DFT results

Calculations on a Nᵢ[0] center in Ni₇Sn (space group #225) (32-atom cell, Sn-rich) with SevenNet-0 (machine-learned potential) yield a ΔEf of 0.1 eV.

With r2SCAN+rVV10, we obtain for a V_S[0] center (site 1 of 2) in BaLaMn₂S₅ (space group #123) (36-atom cell, from the pure elements) (remark: not the ground state; doubtful) a ΔEf of 2.5 eV.

With r2SCAN meta-GGA, we obtain for a neutral Ru vacancy in Sc3Ru2Ir (space group P4/mmm) (24-atom cell, from the pure elements) (remark: doubtful) a ΔEf of 1.0 eV.

Calculations on a neutral Se vacancy (site 2 of 3) in Ca4MgSe5 (space group R-3m) (40-atom cell, from the pure elements) with optB88-vdW (remark: doubtful: it includes the strain energy of another functional's geometry) yield a ΔEf of 4.9 eV.

With PET-OMat-S (machine-learned potential), we obtain for a Si_Pt[0] center (5-fold site) in CuPt₃Sc₂Si₄ (space group #115) (40-atom cell, from the pure elements) a ΔEf of 2.3 eV.

Calculations on a Hᵢ[0] center in Cl₄Cs₂F₂Mn (space group #139) (36-atom cell, from the pure elements) with r2SCAN meta-GGA yield a ΔEf of 2.1 eV.

With r2SCAN+rVV10, we obtain for a V_K[0] center (6-fold site) in K₃Mn₂O₈ (space group #166) (26-atom cell, from the pure elements) a ΔEf of 4.4 eV.

With r2SCAN+SOC, we obtain for a neutral Ta-on-W antisite (site 3 of 3) in TaW3Mo2N6 (space group Cm) (36-atom cell, from the pure elements) (remark: doubtful: it includes the strain energy of another functional's geometry) a ΔEf of -2.5 eV.

Calculations on a Zr_Rh[0] center in MgRhRuZr (space group #99) (32-atom cell, from the pure elements) with r2SCAN meta-GGA yield a ΔEf of 2.0 eV.

Calculations on a Zr_W[0] center in Si₈TiW₂Zr (space group #21) (24-atom cell, from the pure elements) with DFT (PBEsol) yield a ΔEf of -0.8 eV.

With r2SCAN meta-GGA, we obtain for an Arᵢ[0] center in ClF₂GeRb (space group #11) (40-atom cell, from the pure elements) a ΔEf of 0.7 eV.

With DFT (PBEsol), we obtain for a V_Ba[0] center (9-fold site) in Ba₃S₇Ti₂ (space group #139) (24-atom cell, from the pure elements) (remark: doubtful: the cell's symmetry or starting geometry may have kept it from a lower structure) a ΔEf of 6.6 eV.

Calculations on a neutral O interstitial in Ag2Sn3GeTe6 (space group P-1) (36-atom cell, from the pure elements) with SOGGA (remark: doubtful: it includes the strain energy of another functional's geometry) yield a ΔEf of -1.0 eV.

With MACE-MPA-0 (machine-learned potential), we obtain for a V_Au[0] center in AuIn (space group #11) (24-atom cell, Au-rich) a ΔEf of 0.6 eV.

With DFT (PBEsol), we obtain for a neutral As-on-Ag antisite in Li2CaAg2As2 (space group R-3m) (28-atom cell, from the pure elements) a ΔEf of 0.9 eV.

Calculations on a V_Ta[0] center in a sheet of I₂OTa (32-atom cell, from the pure elements) with r2SCAN+D3(BJ)-ATM yield a ΔEf of 6.0 eV.